Calculated properties

With rev-vdW-DF2, we obtain for the vaporization of solid BeCl2 according to 2 BeCl2(s) → Be2Cl4(g) (chain structure, space group Ibam, 2 formula units per primitive cell) (remark: this method missed its lab check on differences between like compounds) a ΔZPE of sublimation of -3.4 kJ/mol.

Calculations on an O atom (bonded to 3 In; 3.55 Å from the defect) at an O vacancy holding one H (charge +1; as H on metal; the missing O was bonded to 3 In; nearest metals In at 1.8 Å, In at 2.1 Å, In at 3.5 Å, In at 3.6 Å and In at 3.6 Å) in amorphous In-Zn oxide (In:Zn = 2:1) with r2SCAN (remark: such values missed their lab check; a learned potential made the glass; includes a lasting rearrangement of the glass; the sign means little, as η is near 1) yield a ¹⁷O QCC (C_Q) of -4.71 MHz and a quadrupole asymmetry parameter η of 0.93.

With r2SCAN, we obtain for N on O's site in amorphous In-Ga-Zn oxide (In:Ga:Zn = 1:1:4) (at an O site originally bonded to Zn at 1.90 Å, Zn at 1.91 Å, In at 2.07 Å, Fermi level at the conduction band minimum, against ½N2 and ½O2) (remark: a learned potential made the glass; not checked against measurements, and a related check on crystals missed; one site in one model; may include the glass's own relaxation) a defect formation energy, q = -1 of 3.99 eV.

With r2SCAN+rVV10//PBE0-D3(BJ), we obtain for the gas-phase reaction CH3C(CH3)2CH3 → CH3C(CH2)(CH3)CH3 + H (remark: not checked against measurements) a ΔH_rxn at 298 K of 407.2 kJ/mol.

With RPBE//rev-vdW-DF2, we obtain for the surface step MoO2Cl2* + H* → MoO2Cl* + HCl* on an Mo(321) slab carrying 10.8 preadsorbed H atoms per nm² (1.11 nm² cell) (remark: a pose with a barely broken bond is lower; an adsorbed state may be short-lived; it may split as it lands; the layer rearranges into a higher form than its reference, and a lower one may exist; only an estimate, as no saddle converged) an E_a relative to separately adsorbed reactants of 1.74 eV.

With rev-vdW-DF2//r2SCAN+rVV10, we obtain for the removal of one surface atom as SiI4(g) on Si(100)-(2×1):H (one H on each dimer atom) with 3.4 H per nm² replaced by I (1.18 nm² cell) (remark: not checked against measurements; an upper bound) a ΔE_removal at the most favorable site found, with any ligands drawn from the surface of 7.24 eV.

Calculations on a Cl atom (bonded to Hf, and to Zn of the surface) of intact adsorbed HfCl4 on bare amorphous InGaZnO4 (coverage 0.86 per nm²) with HSE06 ΔSCF on r2SCAN+rVV10 geometries (remark: not checked against measurements; one small patch, and a learned potential made the glass) yield a ΔBE(Cl 2p3/2) vs. Cl bonded to Hf in HfCl4(g) of -1.09 eV.

With HSE06, we obtain for a vacancy of O in cubic Y2O3 in Ia-3 (net spin 0 μB at charge 0 and 1 μB at charge -1) (remark: such barriers missed their lab check, and real ones can be far lower) a classical barrier to electron trapping by the defect in charge state 0, from configuration-coordinate curves of 0.08 eV and a Marcus barrier for electron capture in charge state 0 of 0.08 eV.

Calculations on an O atom (bonded to 3 Ga; 2.90 Å from the defect) at an O vacancy (charge +2; the missing O was bonded to 3 Ga; nearest metals Ga at 2.5 Å, Ga at 2.6 Å, Ga at 2.8 Å, Zn at 3.5 Å and Ga at 3.6 Å) in amorphous In-Ga-Zn oxide (In:Ga:Zn = 1:2:1) with LAK on r2SCAN geometries (remark: such values missed their lab check; a learned potential made the glass; includes a lasting rearrangement of the glass) yield a ¹⁷O QCC (C_Q) of 4.99 MHz.

With LAK ΔSCF on r2SCAN geometries, we obtain for a Zn atom (neighbours O at 1.98, 2.00 and 2.05 Å; H at 1.62 Å; nearest metal Zn at 3.00 Å; 1.62 Å from the defect) at an O vacancy holding one H (charge -1; as H on metal; the missing O was bonded to 1 Ga and 2 Zn; nearest metals Ga at 1.5 Å, Zn at 1.7 Å, Zn at 1.8 Å, Zn at 2.7 Å and Ga at 3.3 Å) in In-Ga-Zn oxide (amorphous, 1:3:6 metal atomic ratio) (remark: not checked against measurements; a learned potential made the glass; metals trap two of the electrons, and in HSE06 such forms are almost never as stable as charge +1; without the cell's charged background, about 0.2 eV higher per unit of positive charge) a ΔE_B(Zn 2p) with respect to the pristine-film Zn average of -0.09 eV.

With HSE06, we obtain for F on C's site next to a vacancy of Si in 4H-SiC in P63mc (4H polytype, charge +1, spin 1, on the hexagonal site of Si and the quasi-cubic site of C, about Cs symmetry, nucleus: C with 4 Si at 1.88 to 1.90 Å, 2.98 Å from the atom with the most spin, mean of 4 alike) a ¹³C isotropic hyperfine parameter a_iso of 6.56 MHz, a ¹³C anisotropic hyperfine parameter b (A∥ = a + 2b) of 1.60 MHz, a N↑ − N↓ in the atom's Voronoi cell of 0.029 electrons, a s-projected spin magnetization within the atom's PAW sphere of 0.002 electrons and a p contribution to the site's PAW-sphere spin magnetisation of 0.016 electrons.

Calculations on (diethylamino)trimethylsilane adsorbed on clean (110) surface of tungsten (1.13 nm² cell) with optB88-vdW//r2SCAN+rVV10 (remark: not checked against measurements) yield a molecular E_ads, negative for exothermic adsorption of -0.96 eV.

With ωB97X-D3(BJ), we obtain for gaseous TaF5 (name: tantalum pentafluoride) a Hirshfeld atomic charge of Ta of 1.04 e, a lowest Hirshfeld partial charge on any F atom of -0.23 e and a most positive Hirshfeld charge on a single F atom of -0.19 e.

With r2SCAN-D4//ωB97X-D3(BJ), we obtain for the gas-phase dissociative ionization e⁻ + CFBrI → CBrI + F⁺ + 2 e⁻ (remark: not checked against measurements) an E_th (thermochemical, 0 K) of 21.97 eV.

Calculations on Ru at the Ge position in rutile GeO2 in P4_2/mnm, No. 136 (in its lowest form at each charge) with HSE06 (remark: not checked against measurements) yield a relaxation volume ΔV_rel of the +1 charge state, Fermi energy at the valence band edge of 4.2 Å3 and an Ω_rel for q = +1 with E_F at the conduction-band minimum of 12.7 Å3.

Calculations on interstitial H near the interface of HfO2/SiO2 on Si0.5Ge0.5(001) strained to Si (0.3 Å into the Si0.5Ge0.5 from interface 1, the upper (001) face of Si0.5Ge0.5 against SiO2, bonded to 1 Ge + 1 Si at charge +1, bonded to 1 Si at charge -1) with HSE06 (remark: one site in one model; this method missed its lab check) yield a Fermi contact coupling of 73Ge at the atom carrying the most spin, charge state 0 of -87.3 MHz.